ZrS₂-supported ZrSSe layer (Se-Zr-S bottom to top) under the AbC AbC → AbC BcA sliding transition, anion positions in capital letters, lowest plane first, strained to remove the lattice mismatch; LDA (remark: not checked against measurements); peak interlayer shear stress out of AbC AbC stacking 679 MPa
boron-doped amorphous silica (4 B per 15 Si, Si₃₀B₈O₇₂ supercell), one NH3 molecule, most stable location in one simulation box, center-to-nearest-atom distance in undisturbed glass: 2.19 Å, shortest contact: N···B 1.67 Å; r2SCAN on r2SCAN+rVV10 geometries (remark: not checked against measurements; the glass is a bond-switching model); incorporation energy E_inc (free-gas reference, negative means bound) -0.82 eV